Computed values

With PET-MAD-S 1.6+D3(BJ) (machine-learned potential), we obtain for the magnesium cadmium zinc sulfide Mg2Cd4ZnS7 [R3m] an E_form of -1.1 eV atom⁻¹. Calculations on NaBiSSe [R3m] with PBEsol yield an E_form of -0.8 eV atom⁻¹.